compound & symmetry & theory & result \\
\hline
AgF$_5$Ir & C2/c & r2SCAN meta-GGA & energy above hull 22 meV/atom; cohesive energy 3.59 eV/atom; density 6.26 g/cm³; formation energy with spin-orbit coupling -1.554 eV/atom \\
ScPt6Sb & P4/mmm & r2SCAN meta-GGA & states at the Fermi level per eV per atom of its element (Sc 3d) 0.075; states at the Fermi level per eV per atom of its element (Pt 5d) 0.45; states at the Fermi level per eV per atom of its element (Sb 5s) 0.008; states at the Fermi level per eV per atom of its element (Sb 5p) 0.24 \\